Q: What does r2SCAN + spin-orbit coupling give for mobile electrons in ordered Ba$_{1.5}$Ca$_{0.5}$Ge [Ibam] (remark: The undoped crystal's own electrons and holes change the coefficient by 10 μV/K or more up to 10¹⁸ per cm³ at 300 K, up to 10¹⁹ at 600 K and up to 10²⁰ at 900 K, and the second set's often at heavier doping and lower temperature too. Those values hang on the gap, and on giving electrons and holes the same relaxation time. r2SCAN usually makes a gap too narrow. HSE06 gives these bands a gap of 0.33 eV)?
A: The Seebeck coefficient S at T = 300 K and doping concentration 1e+18 cm⁻³ is -288 uV/K, the Seebeck coefficient S at T = 300 K and doping concentration 1e+19 cm⁻³ is -143 uV/K and the Seebeck coefficient S at T = 300 K and doping concentration 1e+20 cm⁻³ is -49 uV/K.

Task: estimate the r2SCAN + spin-orbit coupling result for holes in BaSe$_{2}$ [C2/c] (remark: The undoped crystal's own electrons and holes change the coefficient by 10 μV/K or more up to 10¹⁹ per cm³ at 900 K, and the second set's often at heavier doping and lower temperature too. Those values, of which some even have their sign reversed, hang on the gap, and on giving electrons and holes the same relaxation time. r2SCAN usually makes a gap too narrow. HSE06 gives these bands a gap of 1.58 eV).
Answer: Seebeck coefficient S at T = 300 K and doping concentration 1e+18 cm⁻³ 651 uV/K, Seebeck coefficient S at T = 300 K and doping concentration 1e+19 cm⁻³ 453 uV/K, Seebeck coefficient S at T = 300 K and doping concentration 1e+20 cm⁻³ 258 uV/K and Seebeck coefficient S at T = 300 K and doping concentration 1e+21 cm⁻³ 82 uV/K

Q: What does HSE06 + spin-orbit coupling give for holes in Cs$_{2}$Pt$_{3}$S$_{4}$ [Fmmm]?
A: The Seebeck coefficient S at T = 300 K and doping concentration 1e+18 cm⁻³ is 543 uV/K, the Seebeck coefficient S at T = 300 K and doping concentration 1e+19 cm⁻³ is 348 uV/K, the Seebeck coefficient S at T = 300 K and doping concentration 1e+20 cm⁻³ is 176 uV/K and the Seebeck coefficient S at T = 300 K and doping concentration 1e+21 cm⁻³ is 82 uV/K.

Task: estimate the HSE06 + spin-orbit coupling result for holes in ordered Ba$_{0.5}$Sr$_{0.5}$CO$_{3}$ [C2/c].
Answer: Seebeck coefficient S at T = 300 K and doping concentration 1e+18 cm⁻³ 673 uV/K, Seebeck coefficient S at T = 300 K and doping concentration 1e+19 cm⁻³ 475 uV/K, Seebeck coefficient S at T = 300 K and doping concentration 1e+20 cm⁻³ 280 uV/K and Seebeck coefficient S at T = 300 K and doping concentration 1e+21 cm⁻³ 103 uV/K

Task: estimate the r2SCAN + spin-orbit coupling result for holes in RuTe2 [Pa-3] (remark: The undoped crystal's own electrons and holes change the coefficient by 10 μV/K or more up to 10¹⁸ per cm³ at 300 K, up to 10²⁰ at 600 K and up to 10²¹ at 900 K, and the second set's often at heavier doping and lower temperature too. Those values, of which some even have their sign reversed, hang on the gap, and on giving electrons and holes the same relaxation time. r2SCAN usually makes a gap too narrow. HSE06 gives these bands a gap of 0.72 eV).
Answer: Seebeck coefficient S at T = 300 K and doping concentration 1e+18 cm⁻³ 379 uV/K, Seebeck coefficient S at T = 300 K and doping concentration 1e+19 cm⁻³ 564 uV/K, Seebeck coefficient S at T = 300 K and doping concentration 1e+20 cm⁻³ 373 uV/K and Seebeck coefficient S at T = 300 K and doping concentration 1e+21 cm⁻³ 184 uV/K

Q: What does r2SCAN + spin-orbit coupling give for holes in BaSeF6 [R-3m]?
A: The Seebeck coefficient S at T = 300 K and doping concentration 1e+18 cm⁻³ is 681 uV/K, the Seebeck coefficient S at T = 300 K and doping concentration 1e+19 cm⁻³ is 483 uV/K, the Seebeck coefficient S at T = 300 K and doping concentration 1e+20 cm⁻³ is 289 uV/K and the Seebeck coefficient S at T = 300 K and doping concentration 1e+21 cm⁻³ is 120 uV/K.

Q: What does HSE06 + spin-orbit coupling give for mobile electrons in CsAgCl$_{3}$ [I4/mmm]?
A: The Seebeck coefficient S at T = 300 K and doping concentration 1e+18 cm⁻³ is -5 uV/K, the Seebeck coefficient S at T = 300 K and doping concentration 1e+19 cm⁻³ is -5 uV/K, the Seebeck coefficient S at T = 300 K and doping concentration 1e+20 cm⁻³ is -5 uV/K and the Seebeck coefficient S at T = 300 K and doping concentration 1e+21 cm⁻³ is -9 uV/K.

Task: estimate the HSE06 + spin-orbit coupling result for mobile electrons in Cu$_{2}$ZnSnTe$_{2}$Se$_{2}$ [Fmm2].
Answer: Seebeck coefficient S at T = 300 K and doping concentration 1e+18 cm⁻³ -301 uV/K, Seebeck coefficient S at T = 300 K and doping concentration 1e+19 cm⁻³ -134 uV/K and Seebeck coefficient S at T = 300 K and doping concentration 1e+20 cm⁻³ -42 uV/K

Q: What does r2SCAN + spin-orbit coupling give for holes in ZnO [R3m] (remark: The undoped crystal's own electrons and holes change the coefficient by 10 μV/K or more up to 10¹⁸ per cm³ at 900 K, and the second set's often at heavier doping and lower temperature too. Those values hang on the gap, and on giving electrons and holes the same relaxation time. r2SCAN usually makes a gap too narrow. HSE06 gives these bands a gap of 2.47 eV)?
A: The Seebeck coefficient S at T = 300 K and doping concentration 1e+18 cm⁻³ is 634 uV/K, the Seebeck coefficient S at T = 300 K and doping concentration 1e+19 cm⁻³ is 438 uV/K, the Seebeck coefficient S at T = 300 K and doping concentration 1e+20 cm⁻³ is 252 uV/K and the Seebeck coefficient S at T = 300 K and doping concentration 1e+21 cm⁻³ is 102 uV/K.

Task: estimate the r2SCAN + spin-orbit coupling result for mobile electrons in chalcostibite CuSbS$_{2}$ [Pnma] (remark: The undoped crystal's own electrons and holes change the coefficient by 10 μV/K or more up to 10¹⁸ per cm³ at 900 K, and the second set's often at heavier doping and lower temperature too. Those values hang on the gap, and on giving electrons and holes the same relaxation time. r2SCAN usually makes a gap too narrow. HSE06 gives these bands a gap of 1.60 eV).
Answer: Seebeck coefficient S at T = 300 K and doping concentration 1e+18 cm⁻³ -628 uV/K, Seebeck coefficient S at T = 300 K and doping concentration 1e+19 cm⁻³ -430 uV/K, Seebeck coefficient S at T = 300 K and doping concentration 1e+20 cm⁻³ -239 uV/K and Seebeck coefficient S at T = 300 K and doping concentration 1e+21 cm⁻³ -82 uV/K

Q: What does r2SCAN + spin-orbit coupling give for mobile electrons in CoSb$_{3}$ skutterudite (remark: The undoped crystal's own electrons and holes change the coefficient by 10 μV/K or more up to 10¹⁹ per cm³ at 600 K and up to 10²⁰ at 900 K, and the second set's often at heavier doping and lower temperature too. Those values, of which some even have their sign reversed, hang on the gap, and on giving electrons and holes the same relaxation time. HSE06 gives these bands a gap of 0.65 eV)?
A: The Seebeck coefficient S at T = 300 K and doping concentration 1e+18 cm⁻³ is -593 uV/K, the Seebeck coefficient S at T = 300 K and doping concentration 1e+19 cm⁻³ is -405 uV/K, the Seebeck coefficient S at T = 300 K and doping concentration 1e+20 cm⁻³ is -257 uV/K and the Seebeck coefficient S at T = 300 K and doping concentration 1e+21 cm⁻³ is -122 uV/K.

Q: What does HSE06 + spin-orbit coupling give for mobile electrons in Ca$_{6}$GeO$_{8}$ [Fm$\bar{3}$m]?
A: The Seebeck coefficient S at T = 300 K and doping concentration 1e+18 cm⁻³ is -382 uV/K, the Seebeck coefficient S at T = 300 K and doping concentration 1e+19 cm⁻³ is -193 uV/K and the Seebeck coefficient S at T = 300 K and doping concentration 1e+20 cm⁻³ is -59 uV/K.

Task: estimate the r2SCAN + spin-orbit coupling result for holes in ordered HgTe$_{0.25}$Se$_{0.25}$S$_{0.5}$ [I$\bar{4}$2m] (remark: The undoped crystal's own electrons and holes change the coefficient by 10 μV/K or more up to 10¹⁹ per cm³ at 300 K, up to 10²⁰ at 600 K and up to 10²⁰ at 900 K, and the second set's often at heavier doping and lower temperature too. Those values, of which some even have their sign reversed, hang on the gap, and on giving electrons and holes the same relaxation time. r2SCAN usually makes a gap too narrow).
Answer: Seebeck coefficient S at T = 300 K and doping concentration 1e+18 cm⁻³ -42 uV/K, Seebeck coefficient S at T = 300 K and doping concentration 1e+19 cm⁻³ 109 uV/K, Seebeck coefficient S at T = 300 K and doping concentration 1e+20 cm⁻³ 122 uV/K and Seebeck coefficient S at T = 300 K and doping concentration 1e+21 cm⁻³ 50 uV/K

Task: estimate the r2SCAN + spin-orbit coupling result for holes in ZrW2O8 [P213] (remark: The holes are so heavy that they may hop rather than move in bands, which the calculation assumes).
Answer: Seebeck coefficient S at T = 300 K and doping concentration 1e+18 cm⁻³ 757 uV/K, Seebeck coefficient S at T = 300 K and doping concentration 1e+19 cm⁻³ 559 uV/K, Seebeck coefficient S at T = 300 K and doping concentration 1e+20 cm⁻³ 361 uV/K and Seebeck coefficient S at T = 300 K and doping concentration 1e+21 cm⁻³ 167 uV/K

Task: estimate the HSE06 + spin-orbit coupling result for holes in SrCuSeF [P4/nmm].
Answer: Seebeck coefficient S at T = 300 K and doping concentration 1e+18 cm⁻³ 546 uV/K, Seebeck coefficient S at T = 300 K and doping concentration 1e+19 cm⁻³ 349 uV/K, Seebeck coefficient S at T = 300 K and doping concentration 1e+20 cm⁻³ 168 uV/K and Seebeck coefficient S at T = 300 K and doping concentration 1e+21 cm⁻³ 64 uV/K

Q: What does HSE06 + spin-orbit coupling give for electrons in Ba2Ti4O9F2 [C2/m]?
A: The Seebeck coefficient S at T = 300 K and doping concentration 1e+18 cm⁻³ is -684 uV/K, the Seebeck coefficient S at T = 300 K and doping concentration 1e+19 cm⁻³ is -485 uV/K, the Seebeck coefficient S at T = 300 K and doping concentration 1e+20 cm⁻³ is -286 uV/K and the Seebeck coefficient S at T = 300 K and doping concentration 1e+21 cm⁻³ is -84 uV/K.